Simulation summary

Formula & Space group & System & Method & Remark & Result & expt. \\
\hline
Au-for-W substitution in amorphous W₃₉Si₂₃N₃₈ & - & arithmetic mean over sites & PBEsol on r2SCAN geometries & not checked against measurements; a learned potential made the glass & ΔE_sub, reference: bulk Au, bulk W 1.06 eV & - \\
the reaction CH3Br* → CH3* + Br* on Si-terminated ZrSi2(021) (axes c < a < b) & - & - & rev-vdW-DF2 & not checked against measurements & ΔE_rxn (species adsorbed separately) -2.33 eV & - \\
Ti₂AlN & P6₃/mmc & vanadium incorporated on the Ti sublattice & r2SCAN & not checked against measurements & V impurity formation energy, referenced to bulk V and bulk Ti 0.84 eV & - \\
amorphous Ga-Zn-O with Ga:Zn = 2:1 & - & Zn atom (bonded to 4 O; 3.93 Å from the defect) at interstitial H (charge -1; as a hydroxyl; nearest metals Zn at 2.3 Å, Ga at 2.4 Å, Ga at 2.5 Å, Ga at 2.7 Å and Ga at 2.8 Å) & LAK on r2SCAN geometries & such values missed their lab check; a learned potential made the glass; metals trap two of the electrons; includes a lasting rearrangement of the glass & C_Q(⁶⁷Zn) 35.2 MHz & - \\
(In, F) co-doped rutile TiO₂ with 1 In replacing Ti and 1 F replacing O in 16 formula units & - & energetically most favorable arrangement found, stress-free monoclinic cell (Cm), referred to ideal rutile axes with a ≤ b & PBEsol & the same calculation in r2SCAN+rVV10 missed its lab check; functionals disagree on how polar it is; the cell is polar, so this may be a frozen ferroelectric's response; undoped rutile TiO2 comes out much too soft & polar soft-mode frequency ωSM along a 39 cm-1; wavenumber of the soft transverse optical phonon polarised along b 39 cm-1; soft phonon frequency for polarization along c 40 cm-1; fractional soft-mode contribution to ε_ion along a 0.14; soft-mode fraction of the ionic dielectric tensor component ε_ion,bb 0.14; soft-mode fraction of the ionic dielectric constant along c 0.84 & - \\
monoclinic ZrO2 & P21/c & Nb on Zr's site next to Sr on Zr's site, charge 0, spin 1/2, about C1 symmetry, nucleus: Sr with 7 O at 2.34 to 2.47 Å, part of the defect, 2.38 Å from the atom with the most spin & PBEsol on HSE06 geometries & this charge is never the stable one; the sign means little, as η is near 1 & ⁸⁷Sr QCC (eQV_zz/h) -61.5 MHz & - \\
In₂O₃ & Ia3̄ & bixbyite, sheared along [111̄] on (011) planes, other stresses held at zero & r2SCAN & on a k-mesh that may miss the band edges & computed band-gap energy under 17.5% shear deformation 1.28 eV; computed band-gap energy under 21% shear deformation 1.20 eV; computed band-gap energy under 24.5% shear deformation 1.13 eV; computed band-gap energy under 28% shear deformation 1.09 eV & - \\
hydroxylated α-cristobalite SiO₂(101) (4.9 OH/nm², single silanols) & - & etch step (*O)3SiF + HF(g) + H2O(g) → (*O)2SiF2 + *OH + H2O(g) (HF breaking the Si-O back bond, with H2O as the proton's relay; biaxially strained by -2%), 1.57 nm² surface cell & RPBE//r2SCAN+rVV10 & r2SCAN+rVV10 missed its lab check on barriers; a better way to the gas may need less & effective barrier (largest energy rise from an earlier to a later state along the pathway, including desorption) 1.72 eV & - \\
N diffusion along the coincidence interface of Rh(111) with N-terminated WC-type TaN(0001) & - & 16:13 lattice match, 13.9° rotation, strains of 1.5% and 1.5% in TaN & RPBE & the same calculation in r2SCAN missed its lab check; an idealized interface & interstitial N Em ∥ [1̄01] 1.04 eV; interstitial N Em ∥ [12̄1] 1.04 eV & - \\
HfSiO4 & I41/amd & F on O's site next to a vacancy of O, charge -1, atom: Hf with 6 O at 2.09 to 2.31 Å and 1 F at 2.21 Å, 2.2 Å from the defect & r2SCAN ΔSCF & such values missed their lab check, which had only other elements; the frozen core may make Hf's shifts 10 to 20% too large & Hf 4f core-level shift relative to the perfect crystal -1.04 eV; initial-state term of ΔEB(Hf 4f) (defective minus perfect crystal) -0.43 eV; core-hole screening component of the hafnium 4f XPS chemical shift vs. the defect-free crystal -0.61 eV & - \\
amorphous In-Zn-O with In:Zn = 1:5 & - & O atom (bonded to 1 In and 3 Zn; 2.56 Å from the defect) at interstitial H (charge -1; as H on metal; nearest metals Zn at 1.7 Å, Zn at 1.7 Å, Zn at 2.6 Å, In at 2.6 Å and In at 3.3 Å) & r2SCAN & not checked against measurements; a learned potential made the glass; usually not the lowest form at this charge; without the cell's charged background, about 0.2 eV higher per unit of positive charge; with the core hole its sign may differ & initial-state chemical shift of the O 1s binding energy from its mean in the defect-free film 0.12 eV; O 1s binding energy shift in the initial-state approximation, relative to the same atom without the defect -0.28 eV & - \\
InGaZnO4 & P2/m & vacancy of O, Ga and Zn ordered in rows, charge +1, spin 1/2, on the O site with 3 In and 1 Zn at a mean 2.12 Å, about Cs symmetry, nucleus: O with 2 Ga at 1.90 Å and 1 Zn at 1.94 Å, 3.21 Å from the atom with the most spin & r2SCAN on HSE06 geometries & this charge is never the stable one; in a test radical the isotropic part was over 25% off the all-electron value & ¹⁷O Fermi contact term -25.9 MHz; ¹⁷O anisotropic hfi parameter (A∥ − a)/2 -3.50 MHz & - \\
reaction Ir(MeCp)(chd)* → Ir(chd)* + (MeCp)* on Ir(211) & - & chd: 1,3-cyclohexadiene & r2SCAN+rVV10//rev-vdW-DF2 & the same calculation in rev-vdW-DF2 missed its lab check; an adsorbate's ring lies on the surface, and has nearly left its metal & activation barrier relative to the adsorbed reactant 0.87 eV & - \\
polar o-HfO₂ with 6.25% of the cations replaced by La, placed by filling adjacent cation planes normal to its b axis in turn, and 1.56% of the O sites vacant for compensation & - & zero stress, Hf₃₀La₂O₆₃ supercell, homogeneous switching with the polar and spacer layers exchanging roles & r2SCAN & not checked against measurements & ΔE(reversed − initial), same dopant site occupancy 15.5 meV per formula unit; ½ΔP on switching, c-axis component 46.3 μC cm⁻² & - \\
Co & P63/mmc & (30-34) surface, unreconstructed, terrace ending in a close pair of planes, vicinal to (10-11), lowest-energy edge termination in PBEsol, whose least coordinated atom is Co with 7 neighbours & PBEsol & not checked against measurements & work function φ 4.82 eV & Co (hcp, P63/mmc): work function = 5 eV \\
ordered Hf₀.₅Zr₀.₅O₂ & Pc & La incorporated on the Hf sublattice neighboring W incorporated on the Hf sublattice (La_Hf–W_Hf), polar orthorhombic phase, Hf and Zr in alternate (001) planes, charge -1, spin 1, about C1 symmetry, nucleus: O with 2 Zr at 2.08 to 2.34 Å, 1 W at 2.12 Å, 1 Hf at 2.21 Å and 1 O at 2.39 Å, 2.12 Å from the atom with the most spin & r2SCAN on HSE06 geometries & in a test radical the isotropic part was over 25% off the all-electron value & ¹⁷O Fermi contact term -1.98 MHz; ¹⁷O anisotropic hfi parameter (A∥ − a)/2 2.02 MHz & - \\